DFT results

- Y4AsP2Te (space group No. 65): PBEsol (remark: without LO-TO splitting) highest optical phonon frequency at Γ 269 cm-1